Simulation summary

LiHCl2 in R-3m, rhombohedral was studied in LDA, where its depth of absorption at 30.4 nm by TDDFT equals 339.0 nm, its depth of absorption at 58.4 nm by TDDFT equals 12.0 nm, its reflectance at 30.4 nm by TDDFT equals 0.24 %, its reflectance at 58.4 nm by TDDFT equals 8.7 % and its depth of absorption at 30.4 nm over that at 58.4 nm equals 28.1.
Within LDA, dibarium nitride (Ba2N) in P-31m, trigonal is found to have a depth of absorption at 30.4 nm by TDDFT of 50.4 nm, a depth of absorption at 58.4 nm by TDDFT of 8.0 nm, a reflectance at 30.4 nm by TDDFT of 0.72 % and a reflectance at 58.4 nm by TDDFT of 7.3 %.
Within LDA, W4V in I4/m, tetragonal is found to have a depth of absorption at 30.4 nm by TDDFT of 12.8 nm, a depth of absorption at 58.4 nm by TDDFT of 5.8 nm, a reflectance at 30.4 nm by TDDFT of 1.09 % and a reflectance at 58.4 nm by TDDFT of 43.0 %.
Within LDA, AlLiRb2Cl6 in Fm-3m, cubic is found to have a depth of absorption at 30.4 nm by TDDFT of 96.6 nm, a depth of absorption at 58.4 nm by TDDFT of 8.4 nm, a reflectance at 30.4 nm by TDDFT of 0.52 %, a reflectance at 58.4 nm by TDDFT of 12.4 % and a depth of absorption at 30.4 nm over that at 58.4 nm of 11.6.
Within r2SCAN, AgCaLiK2 in P4/nmm, tetragonal is found to have a depth of absorption at 30.4 nm by TDDFT of 36.5 nm, a depth of absorption at 58.4 nm by TDDFT of 39.1 nm, a reflectance at 30.4 nm by TDDFT of 0.34 % and a reflectance at 58.4 nm by TDDFT of 0.50 %.
LiCl in P63mc was studied in LDA, where its depth of absorption at 30.4 nm by TDDFT equals 592.2 nm, its depth of absorption at 58.4 nm by TDDFT equals 15.2 nm, its reflectance at 30.4 nm by TDDFT equals 0.16 %, its reflectance at 58.4 nm by TDDFT equals 5.4 % and its depth of absorption at 30.4 nm over that at 58.4 nm equals 39.0.
MgLi2SiS4 in I-4, tetragonal was studied in LDA, where its depth of absorption at 30.4 nm by TDDFT equals 439.4 nm, its depth of absorption at 58.4 nm by TDDFT equals 26.4 nm, its reflectance at 30.4 nm by TDDFT equals 0.13 %, its reflectance at 58.4 nm by TDDFT equals 5.3 % and its depth of absorption at 30.4 nm over that at 58.4 nm equals 16.7.
Tc2C in P-31m, trigonal was studied in LDA, where its depth of absorption at 30.4 nm by TDDFT equals 12.4 nm, its depth of absorption at 58.4 nm by TDDFT equals 4.6 nm, its reflectance at 30.4 nm by TDDFT equals 0.94 % and its reflectance at 58.4 nm by TDDFT equals 32.5 %.
Within LDA, LaAl3S6 in R3 is found to have a depth of absorption at 30.4 nm by TDDFT of 146.6 nm, a depth of absorption at 58.4 nm by TDDFT of 15.6 nm, a reflectance at 30.4 nm by TDDFT of 0.34 %, a reflectance at 58.4 nm by TDDFT of 6.6 % and a depth of absorption at 30.4 nm over that at 58.4 nm of 9.4.
hexagonal VBaSe3 was studied in r2SCAN, where its depth of absorption at 30.4 nm by TDDFT equals 84.5 nm, its depth of absorption at 58.4 nm by TDDFT equals 8.3 nm, its reflectance at 30.4 nm by TDDFT equals 0.27 %, its reflectance at 58.4 nm by TDDFT equals 17.5 % and its depth of absorption at 30.4 nm over that at 58.4 nm equals 10.2.